First-principles data

compound  system  functional  result
polar orthorhombic (Pca21) Hf0.5Zr0.5O2 with Gd on 6.25% of the cation sites and compensating vacancies on 1.56% of the O sites  (001) film at +3% biaxial strain, one quasi-random Hf15Zr15Gd2O63 cell  r2SCAN+rVV10  mean net Bader charge of Gd 2.21 e; mean net Bader charge of Hf 2.73 e; mean net Bader charge of Zr 2.69 e; mean net Bader charge of O -1.36 e
Gd-substituted polar orthorhombic ZrO2 with Gd on 6.25% of cation sites and 1.56% of the O sites vacant to compensate it  (001) film, 0% biaxial strain, one Zr30Gd2O63 SQS  r2SCAN+rVV10  mean net Bader charge of Gd 2.21 e; mean net Bader charge of Zr 2.69 e; mean net Bader charge of O -1.35 e